Relaxed structures from a DFT study of Re on Si's site at the perfect screw dislocation in Si (Fd-3m)

They can include metastable forms and reference structures, such as a clean host or a free molecule. Learned potentials proposed many of the starting structures, and made any amorphous part.

The defect in the dipole's cell (ReSi575, charge +1, net moment 0.6 μB), relaxed in r2SCAN:
576
Lattice="20.3435 -18.8596 1.9249 19.8426 18.8596 -1.9245 0 0 15.3992" pbc="T T T"
Si 28.898 9.798 -0.949
Si 13.285 8.987 -0.71
Si 26.665 9.053 -0.732
Si 13.278 6.627 -0.641
Si 15.511 9.772 -0.554
Si 24.419 13 -0.57
Si 17.765 5.875 -0.471
Si 24.444 5.918 -0.542
Si 19.985 6.678 -0.46
Si 19.979 9.035 -0.495
Si 22.201 9.838 -0.537
Si 15.519 12.128 -0.507
Si 22.196 12.197 -0.477
Si 17.736 12.931 -0.432
Si 17.79 3.519 -0.335
Si 17.72 15.287 -0.285
Si 19.926 16.104 -0.273
Si 39.052 0.384 0.04
Si 19.85 18.456 -0.013
Si 5.598 0.445 0.086
Si 28.881 0.461 0.065
Si 32.152 0.124 0.263
Si 13.5 -2.814 0.354
Si 26.861 -2.663 0.412
Si 5.492 2.793 0.361
Si 34.493 3.422 0.436
Si 11.316 -3.706 0.643
Si 32.281 2.535 0.605
Si 7.721 3.526 0.602
Si 11.307 -6.028 0.721
Si 7.716 5.906 0.687
Si 29.168 -6.573 0.756
Si 30.031 6.636 0.857
Si 30.027 9.002 0.927
Si 9.931 9.06 0.927
Si 9.058 -6.699 1.049
Re 30.264 -1.222 0.966
Si 9.929 6.687 1.023
Si 31.369 -5.733 1.108
Si 27.79 5.924 1.138
Si 31.532 -3.314 1.233
Si 27.789 3.579 1.184
Si 12.16 9.824 1.151
Si 25.555 9.833 1.238
Si 12.2 2.683 1.337
Si 14.408 5.852 1.328
Si 25.55 12.201 1.306
Si 6.765 -2.667 1.384
Si 16.633 6.644 1.429
Si 23.329 6.698 1.395
Si 16.631 9.001 1.387
Si 23.324 9.057 1.371
Si 18.852 9.802 1.431
Si 14.407 12.909 1.412
Si 4.55 -3.494 1.511
Si 25.578 2.779 1.499
Si 14.42 3.492 1.477
Si 21.108 5.899 1.471
Si 18.848 12.159 1.488
Si 21.065 12.964 1.474
Si 10.28 -0.55 1.602
Si 18.915 2.734 1.622
Si 21.129 3.541 1.597
Si 21.038 15.319 1.627
Si 33.74 -2.784 1.679
Si 25.548 0.431 1.819
Si 16.776 -0.43 1.941
Si 23.368 -0.385 1.882
Si 2.198 0.415 1.923
Si 12.399 0.357 1.873
Si 18.985 0.382 1.886
Si 33.595 -0.447 2.02
Si 6.674 -0.339 2.034
Si 35.78 0.385 2.011
Si 19.16 -16.122 2.206
Si 21.372 -15.305 2.215
Si 21.28 -3.541 2.178
Si 16.825 -2.786 2.172
Si 23.493 -2.727 2.207
Si 21.356 -12.948 2.337
Si 19.089 -6.706 2.326
Si 21.308 -5.896 2.326
Si 14.614 -3.594 2.284
Si 35.678 2.721 2.311
Si 4.366 3.58 2.287
Si 16.873 -12.242 2.39
Si 23.575 -12.138 2.403
Si 16.873 -9.878 2.429
Si 23.579 -9.777 2.425
Si 19.096 -9.066 2.378
Si 14.629 -5.952 2.418
Si 14.648 -13.063 2.489
Si 25.811 -6.599 2.473
Si 28.072 -3.439 2.452
Si 10.151 -2.776 2.511
Si 12.416 -9.107 2.63
Si 25.8 -8.959 2.551
Si 12.416 -6.755 2.632
Si 28.053 -5.814 2.637
Si 8.812 2.875 2.647
Si 31.162 3.445 2.589
Si 31.155 5.816 2.721
Si 28.931 0.38 2.778
Si 8.708 0.568 2.93
Si 28.901 9.808 2.904
Si 32.511 -6.666 3.044
Si 7.938 -5.876 3.04
Si 28.933 2.727 3.014
Si 11.057 5.869 3.018
Si 26.686 6.662 3.128
Si 13.276 9.023 3.129
Si 26.677 9.032 3.13
Si 7.945 -3.504 3.161
Si 30.24 -2.586 3.189
Si 11.058 3.498 3.167
Si 13.28 6.656 3.204
Si 24.45 5.917 3.311
Si 15.511 9.776 3.299
Si 22.197 9.832 3.311
Si 15.511 12.129 3.349
Si 24.414 12.99 3.271
Si 24.468 3.563 3.428
Si 17.756 5.869 3.377
Si 19.978 6.673 3.386
Si 19.974 9.031 3.354
Si 22.192 12.191 3.373
Si 17.73 12.936 3.424
Si 34.83 -3.609 3.55
Si 3.401 -2.722 3.495
Si 15.557 2.705 3.46
Si 22.253 2.76 3.537
Si 17.776 3.512 3.509
Si 37.007 -2.78 3.613
Si 17.739 15.291 3.598
Si 19.936 16.106 3.601
Si 26.822 -0.372 3.678
Si 3.24 -0.381 3.841
Si 20.11 -0.405 3.831
Si 15.597 0.359 3.815
Si 22.307 0.409 3.795
Si 13.372 -0.458 3.92
Si 36.923 -0.43 3.876
Si 5.404 0.437 3.906
Si 39.115 0.388 3.888
Si 19.846 18.455 3.885
Si 32.55 0.354 4.016
Si 22.499 -16.092 4.114
Si 17.948 -3.572 4.108
Si 20.161 -2.758 4.074
Si 18.047 -15.335 4.167
Si 17.971 -5.929 4.245
Si 24.649 -3.495 4.183
Si 13.482 -2.806 4.2
Si 5.474 2.797 4.213
Si 18.02 -12.982 4.293
Si 24.695 -12.924 4.33
Si 20.238 -12.176 4.273
Si 20.229 -9.82 4.304
Si 22.451 -9.015 4.336
Si 15.754 -6.735 4.329
Si 22.444 -6.658 4.273
Si 26.878 -2.686 4.276
Si 30.411 -0.488 4.348
Si 34.532 3.489 4.293
Si 15.757 -9.095 4.369
Si 24.667 -5.851 4.357
Si 32.311 2.684 4.446
Si 13.539 -12.263 4.455
Si 26.917 -12.134 4.492
Si 13.54 -9.906 4.51
Si 26.92 -9.777 4.493
Si 11.253 -3.534 4.456
Si 7.658 3.692 4.489
Si 29.158 -6.651 4.637
Si 11.266 -5.911 4.556
Si 7.671 6.012 4.554
Si 29.148 -9.014 4.728
Si 30.028 6.627 4.702
Si 9.93 9.041 4.788
Si 30.023 8.993 4.772
Si 9.053 -6.684 4.905
Si 9.922 6.681 4.873
Si 31.407 -5.971 4.962
Si 31.464 -3.643 5.01
Si 27.822 5.822 5.007
Si 12.16 9.789 5.032
Si 27.837 3.43 5.074
Si 25.545 9.844 5.076
Si 6.772 -2.699 5.207
Si 12.208 2.657 5.214
Si 14.4 5.853 5.177
Si 23.323 6.699 5.24
Si 16.627 8.999 5.24
Si 23.32 9.056 5.218
Si 25.54 12.204 5.153
Si 14.425 3.484 5.331
Si 21.102 5.901 5.316
Si 16.63 6.64 5.282
Si 18.852 9.801 5.283
Si 18.846 12.16 5.34
Si 14.387 12.912 5.265
Si 21.067 12.967 5.325
Si 4.553 -3.51 5.353
Si 33.644 -2.794 5.422
Si 25.592 2.764 5.351
Si 21.119 3.546 5.437
Si 8.684 0.537 5.454
Si 18.905 2.735 5.463
Si 21.052 15.324 5.489
Si 25.714 0.422 5.617
Si 6.567 -0.373 5.742
Si 16.773 -0.434 5.737
Si 23.477 -0.381 5.722
Si 18.965 0.382 5.7
Si 33.695 -0.452 5.842
Si 2.205 0.413 5.835
Si 12.293 0.328 5.866
Si 35.854 0.364 5.85
Si 21.291 -3.533 6.026
Si 16.813 -2.787 6.005
Si 19.178 -16.121 6.056
Si 21.387 -15.312 6.064
Si 14.606 -3.599 6.124
Si 23.511 -2.723 6.058
Si 4.362 3.574 6.146
Si 21.362 -12.956 6.187
Si 16.892 -12.214 6.241
Si 19.104 -9.053 6.23
Si 19.094 -6.696 6.179
Si 21.314 -5.889 6.176
Si 35.686 2.705 6.153
Si 14.671 -13.016 6.349
Si 23.58 -12.152 6.254
Si 16.883 -9.857 6.281
Si 23.572 -9.796 6.276
Si 25.79 -6.65 6.322
Si 14.628 -5.956 6.257
Si 28.016 -3.503 6.33
Si 25.797 -9.011 6.398
Si 12.407 -6.745 6.434
Si 8.818 2.763 6.358
Si 12.409 -9.104 6.452
Si 28.016 -5.865 6.499
Si 10.162 -2.886 6.503
Si 31.134 3.464 6.475
Si 31.142 5.834 6.576
Si 28.898 9.797 6.749
Si 10.262 -0.577 6.777
Si 30.392 -0.58 6.805
Si 7.923 -5.874 6.897
Si 30.269 -2.896 6.861
Si 11.039 5.859 6.868
Si 26.67 6.685 6.935
Si 32.51 -6.72 6.958
Si 7.917 -3.505 7.039
Si 11.027 3.489 6.994
Si 13.273 8.998 6.999
Si 26.667 9.041 6.955
Si 28.918 2.722 7.058
Si 24.445 5.914 7.149
Si 13.272 6.635 7.062
Si 15.502 9.776 7.15
Si 24.421 12.996 7.126
Si 17.764 5.875 7.228
Si 19.985 6.676 7.237
Si 19.979 9.034 7.205
Si 22.202 9.835 7.161
Si 15.498 12.133 7.201
Si 22.196 12.195 7.224
Si 3.422 -2.724 7.347
Si 15.575 2.713 7.316
Si 24.453 3.56 7.264
Si 17.718 12.934 7.275
Si 34.721 -3.597 7.358
Si 22.238 2.761 7.373
Si 17.789 3.519 7.362
Si 17.687 15.289 7.436
Si 19.902 16.102 7.442
Si 36.928 -2.785 7.451
Si 22.279 0.408 7.589
Si 13.565 -0.452 7.736
Si 3.369 -0.38 7.712
Si 20.072 -0.405 7.652
Si 26.66 -0.383 7.675
Si 32.415 0.302 7.713
Si 15.729 0.367 7.652
Si 19.827 18.452 7.718
Si 36.868 -0.44 7.77
Si 5.594 0.44 7.795
Si 39.058 0.379 7.762
Si 17.928 -3.568 7.947
Si 20.136 -2.758 7.906
Si 22.495 -16.092 7.98
Si 18.051 -15.34 8.013
Si 24.632 -3.512 8.038
Si 28.765 0.522 8.033
Si 18.021 -12.986 8.141
Si 20.238 -12.182 8.12
Si 22.434 -6.667 8.124
Si 17.962 -5.926 8.093
Si 13.5 -2.813 8.051
Si 5.487 2.787 8.066
Si 34.529 3.463 8.13
Si 24.693 -12.93 8.192
Si 20.226 -9.826 8.153
Si 15.753 -9.089 8.221
Si 22.445 -9.023 8.185
Si 15.744 -6.73 8.18
Si 24.654 -5.868 8.205
Si 26.854 -2.71 8.159
Si 13.53 -12.24 8.309
Si 11.317 -3.707 8.341
Si 32.313 2.639 8.263
Si 7.717 3.516 8.307
Si 26.906 -12.127 8.393
Si 13.526 -9.875 8.36
Si 26.908 -9.778 8.374
Si 11.308 -6.029 8.42
Si 7.71 5.892 8.394
Si 29.14 -6.674 8.496
Si 29.142 -9.033 8.589
Si 30.022 6.651 8.562
Si 9.923 9.03 8.649
Si 30.027 9.012 8.63
Si 9.058 -6.7 8.747
Si 9.925 6.665 8.735
Si 31.366 -5.941 8.843
Si 31.373 -3.596 8.873
Si 27.755 3.657 8.92
Si 27.77 5.979 8.861
Si 12.149 9.795 8.89
Si 25.556 9.83 8.929
Si 12.2 2.684 9.038
Si 14.405 5.858 9.03
Si 25.553 12.198 9
Si 6.769 -2.67 9.087
Si 16.632 6.645 9.129
Si 23.33 6.697 9.088
Si 16.628 9.002 9.087
Si 23.326 9.055 9.066
Si 18.851 9.802 9.13
Si 14.37 12.915 9.118
Si 4.555 -3.497 9.215
Si 25.559 2.79 9.196
Si 14.42 3.495 9.178
Si 21.108 5.898 9.167
Si 18.843 12.158 9.186
Si 21.062 12.962 9.172
Si 33.571 -2.818 9.279
Si 10.284 -0.551 9.301
Si 18.913 2.733 9.318
Si 21.127 3.54 9.291
Si 21.032 15.317 9.328
Si 25.466 0.437 9.486
Si 16.775 -0.43 9.635
Si 23.307 -0.383 9.572
Si 2.181 0.41 9.641
Si 12.402 0.357 9.572
Si 18.983 0.382 9.578
Si 33.435 -0.487 9.678
Si 6.678 -0.342 9.737
Si 35.664 0.337 9.702
Si 19.16 -16.127 9.913
Si 21.37 -15.312 9.919
Si 21.243 -3.547 9.86
Si 16.826 -2.786 9.867
Si 23.439 -2.728 9.876
Si 21.349 -12.956 10.041
Si 19.082 -6.707 10.026
Si 21.298 -5.9 10.023
Si 14.615 -3.592 9.981
Si 35.65 2.686 10.009
Si 4.36 3.575 9.992
Si 16.885 -12.228 10.089
Si 23.566 -12.153 10.106
Si 16.876 -9.869 10.13
Si 23.561 -9.796 10.128
Si 19.097 -9.064 10.079
Si 14.631 -5.949 10.118
Si 14.663 -13.034 10.187
Si 25.774 -6.641 10.176
Si 27.995 -3.522 10.193
Si 10.156 -2.777 10.211
Si 12.417 -9.101 10.332
Si 25.778 -8.991 10.255
Si 12.417 -6.751 10.333
Si 31.156 3.455 10.293
Si 28.003 -5.877 10.352
Si 8.814 2.872 10.351
Si 31.156 5.822 10.416
Si 28.773 0.508 10.535
Si 8.712 0.565 10.632
Si 28.902 9.812 10.609
Si 7.941 -5.879 10.739
Si 11.059 5.861 10.727
Si 32.485 -6.704 10.823
Si 30.229 -2.879 10.76
Si 28.904 2.825 10.761
Si 26.668 6.706 10.84
Si 26.669 9.062 10.838
Si 7.952 -3.506 10.861
Si 11.06 3.492 10.873
Si 13.282 6.65 10.918
Si 13.276 9.016 10.854
Si 24.443 5.928 11.012
Si 15.508 9.782 10.998
Si 22.2 9.829 11.008
Si 15.504 12.137 11.044
Si 24.418 12.986 10.966
Si 24.452 3.574 11.124
Si 17.759 5.867 11.075
Si 19.981 6.67 11.084
Si 19.977 9.028 11.051
Si 22.195 12.188 11.068
Si 17.723 12.939 11.12
Si 34.673 -3.595 11.221
Si 3.399 -2.725 11.195
Si 15.56 2.703 11.159
Si 22.242 2.765 11.238
Si 17.779 3.51 11.209
Si 36.891 -2.787 11.304
Si 17.694 15.295 11.273
Si 19.907 16.106 11.286
Si 26.701 -0.334 11.356
Si 3.245 -0.383 11.543
Si 20.091 -0.405 11.533
Si 15.603 0.358 11.515
Si 22.279 0.414 11.496
Si 13.377 -0.458 11.621
Si 36.799 -0.44 11.6
Si 5.408 0.437 11.608
Si 39.029 0.373 11.601
Si 19.831 18.457 11.567
Si 32.362 0.251 11.739
Si 22.492 -16.097 11.822
Si 17.943 -3.572 11.808
Si 24.552 -3.5 11.846
Si 20.152 -2.758 11.773
Si 30.251 -0.791 11.828
Si 18.025 -15.359 11.869
Si 17.97 -5.93 11.947
Si 13.488 -2.805 11.902
Si 26.73 -2.662 11.907
Si 5.476 2.798 11.915
Si 18.006 -13.001 11.995
Si 24.689 -12.929 12.034
Si 20.226 -12.189 11.975
Si 20.218 -9.831 12.007
Si 22.439 -9.023 12.039
Si 15.753 -6.734 12.031
Si 22.425 -6.666 11.974
Si 34.497 3.444 11.988
Si 15.757 -9.093 12.071
Si 24.641 -5.852 12.051
Si 32.274 2.615 12.132
Si 13.54 -12.258 12.155
Si 26.91 -12.141 12.198
Si 13.54 -9.902 12.212
Si 26.909 -9.785 12.2
Si 11.259 -3.532 12.158
Si 7.66 3.693 12.191
Si 29.132 -6.669 12.349
Si 11.269 -5.908 12.257
Si 7.674 6.014 12.257
Si 29.135 -9.027 12.442
Si 30.035 6.623 12.409
Si 9.933 9.046 12.494
Si 30.028 8.993 12.476
Si 9.056 -6.681 12.608
Si 9.924 6.685 12.578
Si 31.354 -5.944 12.733
Si 27.809 5.88 12.718
Si 31.298 -3.601 12.795
Si 27.808 3.511 12.774
Si 12.156 9.809 12.752
Si 25.54 9.856 12.787
Si 6.777 -2.7 12.904
Si 12.212 2.653 12.916
Si 14.408 5.842 12.879
Si 23.32 6.701 12.944
Si 16.633 8.999 12.934
Si 23.319 9.059 12.92
Si 25.538 12.212 12.858
Si 4.558 -3.513 13.047
Si 25.576 2.792 13.048
Si 14.43 3.476 13.033
Si 21.1 5.902 13.019
Si 16.634 6.639 12.979
Si 18.856 9.801 12.978
Si 18.853 12.159 13.03
Si 14.393 12.914 12.97
Si 21.072 12.966 13.018
Si 21.118 3.546 13.143
Si 33.526 -2.824 13.162
Si 8.69 0.536 13.153
Si 18.905 2.734 13.167
Si 21.049 15.325 13.167
Si 25.66 0.453 13.313
Si 6.574 -0.374 13.439
Si 16.775 -0.435 13.443
Si 23.445 -0.374 13.425
Si 18.966 0.381 13.412
Si 2.196 0.415 13.524
Si 33.458 -0.503 13.647
Si 12.297 0.325 13.568
Si 35.673 0.324 13.589
Si 21.276 -3.532 13.732
Si 16.82 -2.787 13.712
Si 19.155 -16.133 13.761
Si 21.371 -15.318 13.767
Si 14.611 -3.598 13.828
Si 23.49 -2.719 13.758
Si 4.364 3.585 13.844
Si 21.357 -12.957 13.89
Si 16.875 -12.234 13.941
Si 19.095 -9.061 13.932
Si 19.088 -6.701 13.882
Si 21.307 -5.89 13.88
Si 27.929 -3.347 13.874
Si 35.643 2.674 13.859
Si 14.653 -13.049 14.044
Si 23.579 -12.142 13.956
Si 16.874 -9.871 13.982
Si 23.579 -9.779 13.977
Si 25.807 -6.596 14.015
Si 14.63 -5.955 13.959
Si 29.945 -2.067 14.04
Si 25.807 -8.971 14.096
Si 12.409 -6.742 14.136
Si 8.822 2.762 14.057
Si 12.412 -9.102 14.155
Si 28.029 -5.743 14.164
Si 10.163 -2.885 14.203
Si 31.182 3.433 14.176
Si 31.158 5.813 14.278
Si 10.264 -0.578 14.478
Si 7.923 -5.872 14.598
Si 11.043 5.859 14.566
Si 32.503 -6.687 14.683
Si 7.918 -3.504 14.739
Si 28.967 2.706 14.651
Si 11.029 3.489 14.693
Si 26.665 6.7 14.652
Si 3.422 -2.724 15.034
Si 15.578 2.708 15.018
Si 24.453 3.564 14.976
Si 34.712 -3.597 15.059
Si 36.922 -2.782 15.147
Si 22.24 2.762 15.081
Si 26.684 -0.336 15.339
Si 22.291 0.409 15.312
Si 13.565 -0.453 15.439
Si 3.375 -0.378 15.395
Si 20.081 -0.405 15.367
Si 36.858 -0.432 15.441
Si 15.73 0.365 15.357
Si 20.148 -2.757 15.625
Si 22.496 -16.088 15.676
Si 18.018 -15.361 15.714
Si 17.937 -3.567 15.658
Si 24.643 -3.496 15.736
Si 18.006 -13.003 15.841
Si 20.226 -12.189 15.82
Si 22.441 -6.661 15.824
Si 17.963 -5.926 15.797
Si 24.702 -12.914 15.89
Si 20.224 -9.83 15.853
Si 15.753 -9.092 15.921
Si 22.446 -9.018 15.886
Si 15.745 -6.732 15.882
Si 24.663 -5.85 15.904
Si 13.534 -12.249 16.008
Si 26.917 -12.098 16.088
Si 13.528 -9.881 16.059
Si 26.928 -9.738 16.067
Si 29.161 -8.96 16.271
